Computed values

| Compound | Symmetry | Case | Method | Remark | Result |
|---|---|---|---|---|---|
| CH3N(CH3)CH2CH2NCH2 adsorbed on Al-terminated Ni2Al3(10-11) | - | - | rev-vdW-DF2 | this method missed its lab check | chemisorption or physisorption energy (negative if bound) -3.15 eV; formation energy relative to CH4(g), NH3(g) and H2(g) 3.05 eV |
| Gd-doped, O-deficient tetragonal Hf0.25Zr0.75O2 (P42/nmc) with Gd on 6.25% of cation sites and compensating vacancies on 1.56% of O sites | - | zero stress, one Zr23Hf7Gd2O63 special quasirandom structure (SQS) | r2SCAN | the same calculation in r2SCAN+rVV10 missed its lab check | average low-frequency dielectric constant at constant strain 42.6; lowest principal static dielectric constant at constant strain 21.1; middle principal static relative permittivity at fixed strain 48.0; highest principal static relative permittivity at constant strain 58.6 |
| OH-containing amorphous SiO2 (OH/Si molar ratio 1/6, cell composition Si36O75H6) | - | one Cl2 molecule, lowest-energy solute site in one amorphous cell, centred 3.03 Å from the nearest atom of the solute-free host, minimum solute–host separation r(Cl–H) = 2.29 Å | PBE0-D3(BJ) on r²SCAN+rVV10 geometries | not checked against measurements; the glass is a bond-switching model | energy of solution from the gas phase (negative if energetically favourable) -0.54 eV |
| melt-quenched amorphous InGaZnO4 (quench rate 270 K/ps) | - | O atom (bonded to 2 In, 1 Ga and 1 Zn; 3.98 Å from the defect) at an O vacancy holding one H (charge -1; as H on metal; the missing O was bonded to 1 In, 1 Ga and 2 Zn; nearest metals Ga at 1.7 Å, Zn at 1.9 Å, In at 2.1 Å, Zn at 2.2 Å and Zn at 3.4 Å) | r2SCAN | such values missed their lab check; a learned potential made the glass; metals trap two of the electrons, and in HSE06 such forms are almost never as stable as charge +1; the sign means little, as η is near 1 | ¹⁷O QCC (C_Q) 2.85 MHz; quadrupole asymmetry parameter η 0.94 |
| cluster of 2 Al atoms on the bare RuO2(110) surface | - | lowest-energy 3D or upright configuration | PBEsol | the slab's magnetism may be an artefact; the heaped form may be barely stable, or a saddle | min. d(Al–Al), intracluster 2.78 Å; shortest distance to a surface O atom 1.79 Å; qB(cluster) 1.70 e; Hirshfeld-partitioned net spin moment on the supported cluster 0.0 Bohr magnetons; metal–support adhesion energy of the whole cluster, with the free cluster held in its adsorbed shape (positive if bound) 4.82 eV |
| ZrHfO4 | Pc | Al–N defect pair (Al_Hf–N_O), polar orthorhombic phase, Hf and Zr in alternate (001) planes, charge -1, spin 1/2, on the O site with 2 Hf and 1 Zr at a mean 2.11 Å, about C1 symmetry, nucleus: Al with 5 O at 1.91 to 2.06 Å and 1 N at 1.97 Å, part of the defect, 1.97 Å from the atom with the most spin | r²SCAN on HSE06 geometries | this charge is never the stable one; the isotropic part lacks core polarization | a_iso(²⁷Al) -37.8 MHz; ²⁷Al anisotropic hyperfine constant b (A∥ = a + 2b) 0.78 MHz |
| monoclinic ZrO2 | P2_1/c | C–Sr defect pair (C_O–Sr_Zr), charge +1, spin 1/2, on the O site with 3 Zr at a mean 2.09 Å, about C1 symmetry, nucleus: O with 4 Zr at 2.13 to 2.28 Å, 3.09 Å from the atom with the most spin | HSE06 | this charge is never the stable one | ¹⁷O principal hyperfine coupling constant (smallest in magnitude) -1.75 MHz; oxygen-17 hyperfine interaction tensor eigenvalue with the middle absolute value -1.81 MHz; principal component of A(¹⁷O) with the largest absolute value -14.5 MHz; core-polarization contribution to the ¹⁷O isotropic hyperfine coupling constant 3.29 MHz |
| gaseous RuS3 | - | name: ruthenium trisulfide | G0W0@ωB97X-D3(BJ)//ωB97X-D3(BJ) | not checked against measurements | binding energy of occupied level 7, counted from the highest, with levels of like energy grouped 13.8 eV; binding energy of occupied level 8, counted from the highest, with levels of like energy grouped 21.4 eV; binding energy of occupied level 9, counted from the highest, with levels of like energy grouped 21.9 eV |
| freestanding (01-12)-oriented α-Al2O3 (corundum structure, R-3c) film 8 cation layers thick | - | indexed on a 4.8 × 4.8 × 13.0 Å cell, 2×2 supercell, clean, 1 La substituting for Al per 97 Å² cell in the outermost cation layer | r²SCAN on r²SCAN+rVV10 geometries | not checked against measurements | solution energy (taking up hexagonal La2O3 and giving off corundum) -0.594 eV per La; change in the vacuum level difference across the slab relative to the undoped slab (surface closer to the dopants minus surface farther away) -1.32 eV |
| VSi2 | P6_222 | C40 structure, uniaxial tension along [10-10], all other stress components relaxed | r2SCAN | - | true tensile stress at 15% strain 26.7 GPa; true tensile stress at 17.5% strain 26.5 GPa; true tensile stress at 20% strain 23.9 GPa |
| Mg diffusion along the coincidence interface of Rh(111) with Ti-terminated TiN(111) | - | matched at 16:13 surface cells, rotated by 13.9°, TiN strained by -0.4% and -0.4% | RPBE | the same calculation in r2SCAN missed its lab check; an idealized interface | relative stability of substitutional Mg (energy above the lowest-energy Mg state there) 0.00 eV |
| bare AlN (10-10) substrate | - | C atom (in C6H14N; bonded to H, N and 2 C; one of 2 alike) of the adsorbed product of the step SiH3(NiPr2) → SiH3* + NiPr2*, surface coverage 1.08 nm⁻² | PBEsol ΔSCF on r²SCAN+rVV10 geometries | its lab check passed, but had no case like this; the product may have lower forms | C 1s binding energy (referenced to the vacuum level of the adsorbate-free surface, calibrated to one measured line) 290.71 eV |
| surface reaction CH3N(CH3)CH2CH2N(CH2)CH2_ads → CH3N(CH3)CH2CH2NCH2_ads + CH2_ads at the Co/Si-terminated (110) surface of CoSi2 | - | - | r²SCAN+rVV10//rev-vdW-DF2 | not checked against measurements | ΔEr (each adsorbed species calculated separately) -1.05 eV |
| Al3Nb | I4/mmm | N at a vacancy trap on the Al sublattice, most stable of the nonequivalent Al vacancy sites, N with 3 Al and 2 Nb neighbors | PBEsol on rescaled r²SCAN geometries | not checked against measurements | interstitial N–vacancy binding energy without zero-point correction (positive = attractive) 1.31 eV; zero-point-corrected vacancy binding energy E_bind of interstitial N (ZPE from r2SCAN, positive when binding is favorable) 1.31 eV |
| TiC | Fm-3m | Cd substituting for Ti (Cd_Ti), chemical potentials bounded by the elemental phases or spontaneous vacancy formation, competing compounds not considered | r2SCAN | not checked against measurements | solution energy of Cd under Ti-rich conditions, relative to bulk Cd 6.67 eV; solution energy of Cd under C-rich conditions, relative to bulk Cd 5.87 eV |
| gas-phase ligand exchange between SnCl4 and Al(N(CH3)2)3 to form Sn(N(CH3)2)Cl3 and Al(N(CH3)2)2Cl | - | - | ωB97X-D3(BJ) | - | entropy of reaction at 298 K and 1 bar 34.1 J/(mol K); ΔZPE of reaction 0.8 kJ mol⁻¹ |